Task: estimate the HSE06 on a learned potential's paths result for Ba migration by the vacancy mechanism in BaAu2P4 (Fddd) (charge: 2, path: the easiest).
Answer: migration barrier 2.48 eV

Task: estimate the HSE06 hybrid DFT result for the (01-12) facet of trigonal barium magnesium niobate (Ba3MgNb2O9) (P-3m1, #164) (outermost layer half a plane of O, subsurface BaNbO, from the bulk band edges).
Answer: electron affinity (EA) 2.1 eV

Q: What does r2SCAN with HSE06 band edges give for a N-for-O substitution in orthorhombic MgCoBO4 (Pnma, #62) (Wyckoff position 4c at (0.42, 0.25, 0.25))?
A: The ZPL (h⁺ capture at q = -1) is 2.88 eV, the relaxation energy for hole capture in charge state -1 is 0.57 eV, the average vibrational quantum for hole capture by a center of charge -1 is 88 meV, the Huang–Rhys factor (lower bound) for hole capture in the -1 charge state is 6.5, the classical NMP hole-capture barrier (initial charge state -1) is 2.32 eV and the PL peak position for radiative hole capture by the -1 charge state is 2.30 eV.

Task: estimate the r2SCAN+rVV10 with HSE06 band edges result for Nb on Zr's site in 1T-ZrS2 (P-3m1).
Answer: emission FWHM at 300 K for hole capture in charge state 0 0.32 eV

Q: What does HSE06 hybrid DFT give for As vacancy in TaRuAs (F-43m)?
A: The triple acceptor level (2-/3-) above Ev is 1.16 eV and the triple acceptor level (2-/3-) below Ec is 0.17 eV.

Q: What does r2SCAN+rVV10 give for a randomly mixed alloy of Cr0.25Pb0.75S (Fm-3m, #225)?
A: The site-averaged size of the atomic-sphere spin moment on chromium is 3.42 μB.

Task: estimate the r2SCAN meta-GGA result for the (10-10) trigonal NiIrF6 surface (P-31c, #163) (outermost layer NiF4, subsurface Ir2F4).
Answer: outward relaxation of surface F atoms relative to the slab center 0.03 Å and outward relaxation of surface Ni atoms relative to the slab center -0.28 Å

Task: estimate the r2SCAN+rVV10 result for the (001) monoclinic C7H3AgN2O6 surface (P21/c, #14) (outermost layer O, subsurface Ag, from the bulk band edges).
Answer: electron affinity (EA) 5.0 eV

Q: What does r2SCAN+rVV10 give for the (101) orthorhombic Cs2Bi2MnS5 surface (Pnma, #62) (outermost layer S, subsurface Mn, from the bulk band edges)?
A: The E_vac − E_VBM is 4.7 eV.

Task: estimate the r2SCAN+rVV10 with HSE06 band edges result for an O vacancy in tetragonal vanadyl phosphate (VO(PO4)) (P4/n, #85) (Wyckoff position 2c at (0.25, 0.25, 0.75), growth conditions giving the defect its lowest formation energy) (remark: further charges may be stable).
Answer: formation energy with the Fermi level at midgap -0.19 eV

Task: estimate the r2SCAN meta-GGA result for the (1-20) triclinic ordered Ge0.4375Si0.5625 surface (P1, #1) (outermost layer Ge3Si5, subsurface Ge4Si4).
Answer: work function Φ 4.9 eV

Task: estimate the r2SCAN meta-GGA result for the (110) surface of Na3AlP2 (Ibam) (ending in half a plane of Na over Na).
Answer: outward relaxation of surface Na atoms relative to the slab center -0.34 Å

Q: What does HSE06 hybrid DFT give for Si on B's site in Ba3(BO3)As (P63/mmc)?
A: The donor level (+/0) above Ev is 0.64 eV, the donor level (+/0) below Ec is 1.65 eV, the acceptor level (0/-) above Ev is 1.11 eV and the acceptor level (0/-) below Ec is 1.19 eV.

Q: What does HSE06 hybrid DFT give for the F–vacancy pair moving on the O sublattice in monoclinic zirconia (1+ charge state) (remark: this method missed its lab check)?
A: The (1 0 0) in-plane migration barrier is 2.70 eV.

Q: What does r2SCAN on a learned potential's paths give for interstitial La (La(i)) diffusion in monoclinic LaV3O9 (P21/m, #11) (ion charge: 3, path: the easiest)?
A: The migration barrier is 2.17 eV.

Q: What does r2SCAN meta-GGA give for a small electron polaron in monoclinic SrGaTaO5 (C2/c, #15)?
A: The self-trapping energy EST is 0.14 eV, the energy level below the conduction band minimum is 0.72 eV and the lattice distortion energy is 0.58 eV.